free-standing rutile (P42/mnm) TiO₂(101) slab with 6 cation layers, 2×1 supercell, 1 H₂O adsorbed on each surface per 50 Å² cell by r²SCAN+rVV10 (remark: not checked against measurements) -> tensile surface stress along the 9.17 Å in-plane lattice vector (compression negative) 0.12 N/m, in-plane surface stress normal to the 9.17 Å lattice vector (positive = tensile) 0.33 N/m, magnitude of the surface stress fxy (x along the 9.17 Å cell edge) 0.62 N/m